Simulation summary

barium copper gold antimonide Ba4CuAuSb2 (P4/mmm, No. 123) by PET-OMat-S (machine-learned potential) => bulk modulus K 29 GPa
titanium cobalt nickel germanide Ti4CoNi3Ge4 (I-42m, No. 121) by PET-OMat-S (machine-learned potential) => bulk modulus K 145 GPa
dimanganese phosphide (Mn2P) (P6_3/mmc, No. 194) by hybrid DFT (HSE06) => bulk modulus K 248 GPa
strontium cobalt boride SrCo3B (Imma, No. 74) by MACE-MPA-0 (machine-learned potential) => bulk modulus K 93 GPa
Zr4B2SbS (P-6m2, No. 187) by DFT (PBEsol) => bulk modulus K 140 GPa
Nb2Co2SiGe (P-4m2, No. 115) by DFT (PBEsol) => bulk modulus K 204 GPa
cobalt monogermanide (CoGe) (P6/mmm, No. 191) by DFT (PBEsol) => bulk modulus K 181 GPa
Rh4NiPtZn6 intermetallic (I4/mmm, No. 139) by MACE-MPA-0 (machine-learned potential) => bulk modulus K 157 GPa
cesium magnesium tin silicide Cs4Mg2SnSi (Amm2, No. 38) by DFT (PBEsol) => bulk modulus K 12 GPa
IrCoNi2Al4 intermetallic (Fmmm, No. 69) by PET-OMat-S (machine-learned potential) => bulk modulus K 174 GPa
MgCdZn2Se2S2 (Cm, No. 8) by hybrid DFT (HSE06) => bulk modulus K 59 GPa
iron aluminum germanide FeAlGe (P4/nmm, No. 129) by DFT (r2SCAN) => bulk modulus K 145 GPa